DFT results

1. AsH3 adsorbed on the clean NiSi(010) surface, indexed in the Pnma setting with b shortest, coverage 0.89 per nm², intact: rev-vdW-DF2 (remark: may include a relaxation of the slab itself; the thin slab distorts; the surface is metastable, as it has a lower form; at best metastable, as a reacted form is lower in r2SCAN+rVV10) shortest As-Ni bond length between adsorbate and surface 2.35 Å